{"formula": "F₆RbZn₂", "sg": "P-31m", "xc": "r²SCAN", "ε″ (interband, 0.5 eV)": 4.2, "ε″ (interband, 0.75 eV)": 0.09, "ε″ (interband, 1 eV)": 0.03, "ε″ (interband, 1.25 eV)": 3.2, "ε″ (interband, 1.5 eV)": 3.1, "ε″ (interband, 2 eV)": 2.0}
{"formula": "Ga₃NiY", "sg": "I-4m2", "xc": "r²SCAN", "mean Bader charge on yttrium atoms [e]": 1.66, "mean Bader charge on nickel atoms [e]": -0.49, "mean Bader charge on gallium atoms [e]": -0.39}
{"formula": "Cu₃F₁₂Rb₂Rh", "sg": "R-3m", "xc": "r2SCAN+U", "shortest Cu–F bond length [Å]": 1.90, "shortest Rh–F bond length [Å]": 1.92, "shortest Rb–F bond length [Å]": 2.95}
{"formula": "GaRhSe₃", "sg": "Pnma", "xc": "r2SCAN+rVV10", "shortest Ga–Se bond length [Å]": 2.39, "shortest Rh–Se bond length [Å]": 2.48}
{"formula": "F₁₂K₆Rh", "sg": "P-1", "xc": "HSE", "max abs(m) in Rh atomic spheres [μ_B]": 0.62, "max abs(m) in F atomic spheres [μ_B]": 0.48}
{"formula": "GaV", "sg": "P4/mmm", "xc": "r²SCAN", "magnetic moment [μB/atom]": 0.00}
{"formula": "Cr3Fe3SiAs2", "sg": "P-62m", "xc": "r²SCAN", "elastic modulus c11 [GPa]": 229, "elastic modulus c12 [GPa]": 76.6, "elastic modulus c13 [GPa]": 86.7, "elastic modulus c33 [GPa]": 148, "elastic modulus c44 [GPa]": 86.3}
{"formula": "CaF₅KRb₂", "sg": "P4/mmm", "xc": "r²SCAN", "shortest Ca–F bond length [Å]": 2.17, "shortest K–F bond length [Å]": 2.55, "shortest Rb–F bond length [Å]": 2.71}
{"formula": "SrB₂O(OH)₆·2H₂O", "sg": "P-1", "xc": "r2SCAN+rVV10", "shortest H–O bond length [Å]": 0.97, "shortest B–O bond length [Å]": 1.44, "shortest Sr–O bond length [Å]": 2.48}
{"formula": "Bi₂Se₃", "sg": "P2₁/m", "xc": "r2SCAN+rVV10", "Bi 6s electron count per atom (filled states)": 2.0, "bismuth 6s band centre (filled states only, valence band top at zero) [eV]": -10.12, "Bi 6p electron count per atom (filled states)": 2.3, "Se 4p electron count per atom (filled states)": 4.5, "selenium 4p band centre (filled states only, valence band top at zero) [eV]": -2.04}
{"formula": "Al₃Ge₂PtY₃", "sg": "P-62m", "xc": "r²SCAN", "ε″ (interband, 3 eV)": 18, "ε″ (interband, 5 eV)": 9.2}
{"formula": "Cs₂CaAg₂(SCN)₆·2H₂O", "sg": "P2₁/c", "xc": "r2SCAN+rVV10", "electron effective mass along b [mₑ]": 0.99, "electron effective mass along a direction 10° from [100] [mₑ]": 1.3, "electron effective mass along a direction 10° from the reciprocal axis c* [mₑ]": 2.6}